Simulation summary

Compound  Symmetry  Functional  Remark  Formation energy per atom [eV atom⁻¹]  experimental value
orthorhombic MnNi2  Immm  SevenNet-l3i5 (machine-learned potential)  not the ground state  -0.08  -
orthorhombic Rb2K2Pb2SnSi  Amm2  vdW-DF-cx  doubtful: it includes the strain energy of another functional's geometry  -0.05  -
rhombohedral Rh4As4Te3Se  R3  mBEEF  doubtful: it includes the strain energy of another functional's geometry  -0.63  -
rhombohedral HfTiC  R3m  SCAN+rVV10  doubtful: it includes the strain energy of another functional's geometry  -0.76  -
orthorhombic Cs2AuBi  Cmcm  PBEsol  -  -0.44  -
Y5CSe4  I4/m  MACE-MPA-0 (machine-learned potential)  -  -1.58  -
triclinic CdCuGe2P3As  P1  r2SCAN  -  -0.08  -
tetragonal Ba3Ni2O6  I4/mmm  PBEsol  -  -1.86  -
rhombohedral ZnCuSn2O6  R3  MACE-MPA-0 (machine-learned potential)  -  -1.44  -
Sc4RhCo2Mg  R-3m  HSE06  -  -0.35  -
monoclinic Au4AgSn  C2/m  MS1  doubtful: it includes the strain energy of another functional's geometry  -0.08  -
orthorhombic PtCuAl2  Imm2  PBEsol  -  -0.50  -
Ti2Au2AlIn  P-4m2  LDA  -  -0.45  -
Ca4Ti3O10  I4/mmm  N12  -  -3.02  Ca4Ti3O10 (Pbca): formation enthalpy = -5664.7 kJ/mol (298 K)
rhombohedral AgLaO2  R-3m  BLYP  -  -2.43  -
trigonal BiAs5Se6Te3  P3m1  r²SCAN+D3(BJ)  -  -0.06  -
cubic Zn3CdIr4Rh4Al4  P-43m  PBEsol  -  -0.60  -
triclinic MgCdGe2P3As  P1  r2SCAN  -  -0.27  -
tetragonal CsInSe  P4/nmm  r2SCAN  -  -0.73  -
UPtGa5  P4/mmm  HSE06  doubtful: the cells may be in different spin or electronic states, so their differences needn't come from the stated change  -0.66  -
triclinic Zr6RuO  P-1  HSE06  -  -0.90  -
tetragonal Co3CuAl4  P4/mmm  OFR2  doubtful: it includes the strain energy of another functional's geometry  -0.51  -
orthorhombic Nb2PdPtGe2  Pmc2_1  r2SCAN  doubtful: it includes the strain energy of another functional's geometry  -0.56  -
monoclinic IrTi7  P2/m  AM05  doubtful: it includes the strain energy of another functional's geometry  -0.21  -